DFT results

- dissociation of adsorbed SiI2OH into adsorbed SiI2 and adsorbed OH on the Ru/Si-terminated (110) surface of CsCl-type RuSi: rev-vdW-DF2 O-Si bond length in the transition state (breaking bond) 2.64 Å, modulus of the imaginary harmonic frequency of the transition structure on a rigid slab 79 1/cm, net Bader charge of the adsorbate at the transition state -0.44 e, zero-point energy contribution to the forward activation barrier -0.01 eV
- dissociation of adsorbed SiHOC(CH3)(CHC(CH3)(O)) into acac* and SiH* on Mo(110), acac: acetylacetonate: rev-vdW-DF2 O-Si bond length in the transition state (breaking bond) 2.21 Å, modulus of the imaginary harmonic frequency of the transition structure on a rigid slab 99 1/cm, net Bader charge of the adsorbate at the transition state -1.74 e, zero-point energy contribution to the forward activation barrier -0.01 eV
- dissociation of adsorbed SiClOC(CH3)(CHC(CH3)(O)) into adsorbed acetylacetonate (acac) and adsorbed SiCl on the Ni/Si-terminated (111) surface of NiSi, acac: acetylacetonate: rev-vdW-DF2 (remark: the barrier may be too low, as DFT didn't follow the whole path) O-Si bond length in the transition state (breaking bond) 2.52 Å, modulus of the imaginary harmonic frequency of the transition structure on a rigid slab 40 1/cm, net Bader charge of the adsorbate at the transition state -1.93 e, zero-point energy contribution to the forward activation barrier -0.02 eV
- the reaction SiHOCH(CH2N(CH3)2)(CH3)* → dmap* + SiH* on Si-terminated NiSi2(111), dmap: 1-dimethylamino-2-propoxide: rev-vdW-DF2 O-Si bond length in the transition state (breaking bond) 2.30 Å, modulus of the imaginary harmonic frequency of the transition structure on a rigid slab 156 1/cm, net Bader charge of the adsorbate at the transition state -0.60 e, zero-point energy contribution to the forward activation barrier -0.04 eV
- dissociation of SiH3OC(CF3)(CHC(CF3)(O))* into hfac* and SiH3* on the Cu(111) surface, hfac: hexafluoroacetylacetonate: rev-vdW-DF2 (remark: it probably has a faster way to split) O-Si bond length in the transition state (breaking bond) 2.33 Å, modulus of the imaginary harmonic frequency of the transition structure on a rigid slab 181 1/cm, net Bader charge of the adsorbate at the transition state -0.58 e, zero-point energy contribution to the forward activation barrier -0.03 eV